## Na2CdSTe in P3m1, substitutional nitrogen impurity at the sulfur site, 25% N
PBEsol+D3 results
net spin moment of the cell: 1 μB
largest spin moment on one atom: 0.818 μB

## Ti3GeO8 in P-4m2, substitutional tantalum impurity at the titanium site (site 1 of 2), 1 in 12
WC results
remark: doubtful: the k-mesh, or the interpolation on it, may be too coarse
net spin moment of the cell: 0.370 μB
largest spin moment on one atom: 0.050 μB

## Fr2Na3Br5 in C2/m, neutral interstitial oxygen atom, 30-atom cell
OFR2 results
net spin moment of the cell: 2 μB

## Mo2V2S5Se3 in Pm, substitutional antimony impurity at the vanadium site (next to 1 S and 5 Se), 1 in 4
r2SCAN+rVV10 results
remark: doubtful
net spin moment of the cell: 1.517 μB

## La2MoO6 in P21/c, neutral vacancy on the molybdenum sublattice, 36-atom cell
r²SCAN results
net spin moment of the cell: 6 μB
largest spin moment on one atom: 1.000 μB

## In3Ga3Al2N8 in Pm, neutral vacancy on the nitrogen sublattice (site 8 of 8), 32-atom cell
Hartree-Fock results
remark: doubtful
net spin moment of the cell: 0.500 μB
largest spin moment on one atom: 0.037 μB

## Ti2Co2Ni2GaAl in P-4m2, neutral cobalt on the titanium site (site 2 of 2), 32-atom cell
r²SCAN results
remark: doubtful
net spin moment of the cell: 16.21 μB

## CdTiO3 in Pmc21, substitutional vanadium impurity at the titanium site, 1 in 8
GGA-PBEsol results
net spin moment of the cell: 1 μB
largest spin moment on one atom: 0.690 μB